Computed values

compound & system & method & remark & shortest bond from adsorbate O to surface Mo [Å] & C-H bond length within the adsorbate [Å] & C-O bond length within the adsorbate [Å] \\
\hline
CH₃O adsorbed on a (110) molybdenum surface already carrying 2.3 acetylacetonate groups per square nanometer & 1.75 nm² cell, acac: acetylacetonate & rev-vdW-DF2 & the layer has a lower arrangement that the search missed & 2.11 & 1.10 & 1.43 \\